Task: estimate the r²SCAN result for triclinic La₁₂UIr₅O₃₆ in P1̄, #2.
Answer: modulus of rigidity 33 GPa and modulus of elasticity 86 GPa

Q: What does r2SCAN+rVV10 give for trigonal InSb₂Se₆ in P3̄1m, #162?
A: The modulus of rigidity is 16 GPa and the modulus of elasticity is 40 GPa.

Task: estimate the r²SCAN result for tetragonal Ti₃Os₅Ge₂ in I4/m, #87.
Answer: modulus of rigidity 141 GPa and modulus of elasticity 361 GPa

Task: estimate the r²SCAN result for tetragonal Sc₉Co₄Ga₃ in P4/mmm, #123.
Answer: modulus of rigidity 54 GPa and modulus of elasticity 132 GPa

Task: estimate the r2SCAN+rVV10 result for orthorhombic Cu₂ThTe₃ in Cmcm, #63.
Answer: modulus of rigidity 29 GPa and modulus of elasticity 76 GPa

Task: estimate the r²SCAN result for tetragonal LiZr₂Ge₂PS in P4/nmm, #129.
Answer: modulus of rigidity 84 GPa and modulus of elasticity 201 GPa

Task: estimate the r²SCAN result for orthorhombic ScPtGe in Pnma, #62.
Answer: modulus of rigidity 54 GPa and modulus of elasticity 144 GPa

Task: estimate the r²SCAN result for Pt5AlSi in P4/mmm.
Answer: modulus of rigidity 93 GPa and modulus of elasticity 246 GPa